tin oxide Sn3O2 in P21/c by r2SCAN+rVV10 → heat of formation -1.11 eV per atom